Calculated properties

* gas-phase reaction Ru(dmp)2 → Ru(dmp) + dmp, dmp: 3-dimethylaminopropyl: ωB97M-V//PBE0-D3(BJ) (remark: not checked against measurements; unsure, as CCSD(T) disagrees; a ground state's spin is unsure) bond dissociation enthalpy at 298 K 376.2 kJ/mol, Gibbs free energy change of the reaction at 298 K and 1 bar 301 kJ/mol, Gibbs free energy change of the reaction at 500 K and 1 bar 250 kJ/mol, Gibbs free energy change of the reaction at 700 K and 1 bar 200 kJ/mol
* gas-phase dissociation AuMe(PH3) → Au(PH3) + CH3: PBE0-D3(BJ)//ωB97X-D3(BJ) (remark: not checked against measurements) BDE(0 K) 3.15 eV
* BF3(a) → BF2(a) + F(a) on the Rh(111) facet: rev-vdW-DF2 (remark: this method missed its lab check) E_TS − E_IS, with the adsorbed reactant as initial state 1.06 eV, transition-state energy relative to the gas-phase reactant 0.85 eV
* single In-for-Ir substitution 0.8 Å under the terminating Si plane of IrSi(011), axes b < a < c, In relaxes off the site: RPBE on rescaled rev-vdW-DF2 geometries (remark: the same calculation in rev-vdW-DF2 missed its lab check on pure metals; reference state: a whole plane shifted sideways, so it may depend on the slab's size) impurity segregation energy, E(this site) − E(same site type 3.5 Å deep) -1.25 eV
* O at the coincidence interface of Mo(110) with Al-terminated α-Al2O3(0001), one solute atom per 0.77 nm², matched at 11:4 surface cells, rotated by 7.1°, Al2O3 strained by 2.4% and -3.9%: DFT (PBEsol) (remark: the same calculation in r2SCAN missed its lab check; an idealized interface, with no sites tried inside the Al2O3; the cell's two interfaces act on each other across the thin layer) Rice-Wang change in cleavage work per impurity atom (negative when embrittling), impurity left on the Al2O3 side of the cleaved interface 4.69 eV
* bare (100) face of Si0.5Ge0.5 reconstructed into a p(2×2) pattern of tilted dimers, recoil ejection of Si from the surface, kick 25° from the outward normal at a random open azimuth to the Si atom, which has 3 Si-Ge bonds to the surface and lies 0.88 Å below the highest atom, 1.22 nm² cell at 0 K: r²SCAN molecular dynamics (remark: not checked against measurements; from the kinematics of one elastic head-on hit from behind, so not a sputtering threshold) incident He ion energy E_i at which T_max reaches the recoil threshold 15.2 eV, incident Ne ion energy E_i at which T_max reaches the recoil threshold 6.82 eV, incident Ar ion energy E_i at which T_max reaches the recoil threshold 6.85 eV, incident Kr ion energy E_i at which T_max reaches the recoil threshold 8.83 eV, incident Xe ion energy E_i at which T_max reaches the recoil threshold 11.4 eV, threshold electron energy for knock-on ejection 78.9 keV
* free pair of neutral boron and zinc atoms, lowest electronic state found: scalar-relativistic r²SCAN excitation energy from the lowest to the next electron configuration found at 2 Å 0.87 eV
* amorphous oxide with a metal composition of In:Ga:Zn = 2:2:1, O atom (bonded to 3 Ga; 2.85 Å from the defect) at interstitial H (charge -1; as H on metal; nearest metals In at 1.7 Å, Ga at 2.5 Å, Ga at 2.6 Å, Ga at 3.3 Å and Ga at 3.3 Å): LAK on r²SCAN geometries (remark: such values missed their lab check; a learned potential made the glass; the structure isn't a minimum in HSE06; usually not the lowest form at this charge) ¹⁷O quadrupole coupling C_Q (eQV_zz/h) 6.02 MHz